* the reaction CH2CHCHC* → CHCHCHC* + H* on Ni(111): RPBE//rev-vdW-DF2 (remark: not checked against measurements) reaction energy at infinite separation of the adsorbed species 0.16 eV
* dissociation of adsorbed CH3C(CH2)C(C)CH2 into adsorbed CH2C(C)C(CH2)CH2 and H on Ru(10-15): optB88-vdW//rev-vdW-DF2 (remark: not checked against measurements) reaction energy at infinite separation of the adsorbed species 0.03 eV
* formation of RhO* and chd* from RhO(chd)* on the Rh(211) facet, chd: 1,3-cyclohexadiene: optB88-vdW//rev-vdW-DF2 (remark: this method puts whole depositions too far uphill) reaction energy at infinite separation of the adsorbed species -0.58 eV
* the reaction NH2* → NH* + H* on Si-terminated NbSi2(10-12): RPBE//rev-vdW-DF2 (remark: not checked against measurements; the surface itself rearranges) reaction energy at infinite separation of the adsorbed species -0.03 eV